Computed values

Within r²SCAN+rVV10, BaLaNbO5 in P21/c is found to have a formation energy of -3.40 eV per atom.

Within r²SCAN, TbTiTaN4 in P4/nmm is found to have a formation energy of -1.57 eV per atom.

Within r²SCAN+rVV10, CuGa2RhS5 in P1 is found to have a formation energy of -0.73 eV per atom.

Within r²SCAN+rVV10, Sb2SiS6 in P-4 is found to have a formation energy of -0.40 eV per atom.

CaFeAs2 in P21/m was studied in PBEsol, where its formation energy equals -0.67 eV per atom.

Y2Ge2VN5 in P-421m (spin polarisation off) was studied in r²SCAN, where its formation energy equals -0.94 eV per atom.

Within r²SCAN, NdCrOTe in P4/nmm is found to have a formation energy of -1.98 eV per atom.

Within r²SCAN, Ti2NbAl2 in P21/m is found to have a formation energy of -0.38 eV per atom.